Within phonons alone in PBEsol, at 300 K, trigonal Ca$_{3}$CdSn$_{2}$ (space group No. 164) is found to have an electron λ$_{mfp}$(300 K) of 6.2 nm.